| compound | system | method | remark | log₁₀ of the equilibrium fractional surface coverage of the undissociated molecule at 250 °C, reactions excluded |
|---|---|---|---|---|
| amorphous SiO2 with 4.1 OH/nm² | triethylaluminium adsorbed on a full inhibitor layer of (dimethylamino)trimethylsilane (bound by SiMe3(NMe2) + H* → SiC3H9* + C2H7N; 2.8 per nm²), 1.45 nm² supercell, gas pressure 10 Pa | transition-state theory on rev-vdW-DF2//r2SCAN+rVV10 | not checked against measurements; one patch of a glass that a learned potential made; the slab has a lower form; with estimated vibrations | -8.6 |